{"formula": "Sc₄AgAl₃", "sg": "I4/mmm", "xc": "PBEsol", "lowest zone-centre optic mode frequency (negative when imaginary) [cm⁻¹]": 56.92}
{"formula": "Zr3S2Se4", "sg": "R3", "case": "at 1.5 GPa", "xc": "GFN1-xTB (tight binding)", "remark": "doubtful: it relaxed to a cell whose proportions differ from the given one's by over 8%", "lowest zone-centre optic mode frequency (negative when imaginary) [cm⁻¹]": 52.07}
{"formula": "In₅PAs₄", "sg": "I-4m2", "xc": "LDA", "lowest zone-centre optic mode frequency (negative when imaginary) [cm⁻¹]": 43.59}
{"formula": "rhombohedral BaBiO₃", "xc": "r²SCAN", "lowest zone-centre optic mode frequency (negative when imaginary) [cm⁻¹]": -25.94}
{"formula": "Zr₆Cr₃NiIr₂", "sg": "Cmmm", "xc": "r²SCAN", "lowest zone-centre optic mode frequency (negative when imaginary) [cm⁻¹]": 66.59}
{"formula": "TiVGe₄", "sg": "F222", "xc": "PBEsol", "lowest zone-centre optic mode frequency (negative when imaginary) [cm⁻¹]": 90.10, "electron-phonon coupling constant λ": 0.285, "electron mean free path λ (300 K) [nm]": 9.322}
{"formula": "Y₂PtAg", "sg": "Amm2", "xc": "r²SCAN", "lowest zone-centre optic mode frequency (negative when imaginary) [cm⁻¹]": 77.61}
{"formula": "SrYPt₂Zn₂", "sg": "P-3m1", "xc": "r²SCAN", "lowest zone-centre optic mode frequency (negative when imaginary) [cm⁻¹]": 64.35}
{"formula": "LaScInN₃", "sg": "Imm2", "xc": "r²SCAN", "lowest zone-centre optic mode frequency (negative when imaginary) [cm⁻¹]": 97.07}
{"formula": "Na₂GeN₂", "sg": "I4/mmm", "case": "ε_biax = -1.5% in the (100) plane", "xc": "CHGNet 0.3.0 (machine-learned potential)", "lowest zone-centre optic mode frequency (negative when imaginary) [cm⁻¹]": -194.1}
{"formula": "Pd5Sn7", "sg": "I4mm", "case": "-1.5% uniaxial strain along [100]", "xc": "PBEsol", "lowest zone-centre optic mode frequency (negative when imaginary) [cm⁻¹]": 55.71}
{"formula": "Heusler TiCu₂Al", "case": "ε_biax = +0.8% in the (001) plane", "xc": "PET-OMat-S (machine-learned potential)", "lowest zone-centre optic mode frequency (negative when imaginary) [cm⁻¹]": 138.9}